Calculated properties

According to DFT-r2SCAN, trigonal Bi2SbTe3 (P-3m1) (-2.4% biaxial strain in the (0001) plane, other dimensions held) has a DOS within ~0.2 eV of E_F of 0.588 states/eV per atom, an E_strained − E_unstrained of 16.23 meV atom⁻¹ and an average in-plane stress (σ_xx + σ_yy)/2 (tensile > 0) of -3.416 GPa. According to rSCAN, delta-WN (P-6m2) has a DOS within ~0.2 eV of E_F of 0.503 states/eV per atom and a mean Fermi velocity ⟨v_F⟩ of 7.213 10⁵ m/s. According to DFT-PBEsol, Pt4TiSi3 (Pm) has a DOS within ~0.2 eV of E_F of 0.354 states/eV per atom. According to rSCAN, tetragonal lithium tantalum telluride Li2TaTe2 (P-4m2) has a DOS within ~0.2 eV of E_F of 0.732 states/eV per atom. According to PBE+D3, A7 Sb (+1.2% biaxial strain in the (0001) plane) (remark: doubtful: the k-mesh, or the interpolation on it, may be too coarse) has a DOS within ~0.2 eV of E_F of 0.059 states/eV per atom. At the rVV10 level, trigonal vanadium molybdenum chloride VMoCl6 (P-31m) (-2% biaxial strain in the (10-10) plane) shows a DOS within ~0.2 eV of E_F of 0.602 states/eV per atom, a spin polarization near the Fermi level of 80.86 %, a maximum local spin moment of 1.402 μB, an E_strained − E_unstrained of 4.111 meV atom⁻¹ and an average in-plane stress (σ_xx + σ_yy)/2 (tensile > 0) of -1.515 GPa. At the AM05 level, rhombohedral silver telluride AgTe3 (R3m) (on the lattice of InTe3) shows a DOS within ~0.2 eV of E_F of 0.633 states/eV per atom and a mean Fermi velocity ⟨v_F⟩ of 5.560 10⁵ m/s. At the WC level, cubic Ti-V compound TiV (Pm-3m) (remark: doubtful) shows a DOS within ~0.2 eV of E_F of 2.292 states/eV per atom and a mean Fermi velocity ⟨v_F⟩ of 3.026 10⁵ m/s. According to DFT (LDA), trigonal zirconium molybdenum nitride ZrMo3N4 (P-3m1) (at 9 GPa) has a DOS within ~0.2 eV of E_F of 0.372 states/eV per atom. According to rev-vdW-DF2, tetragonal tantalum niobium tungsten carbide TaNbWC3 (I4mm) has a DOS within ~0.2 eV of E_F of 0.397 states/eV per atom. According to DFT (LDA), hexagonal titanium molybdenum sulfide TiMoS4 (P-6m2) (remark: doubtful) has a DOS within ~0.2 eV of E_F of 0.216 states/eV per atom. According to DFT-PBEsol, rhombohedral manganese cobalt sulfide MnCoS2 (R-3m) (+1% uniaxial strain along [0001]) has a DOS within ~0.2 eV of E_F of 0.722 states/eV per atom, a mean Fermi velocity ⟨v_F⟩ of 3.111 10⁵ m/s, a spin polarization near the Fermi level of -47.46 %, a maximum local spin moment of 3.772 μB, an E_strained − E_unstrained of 0.399 meV atom⁻¹ and a tension-positive uniaxial stress of 1.050 GPa.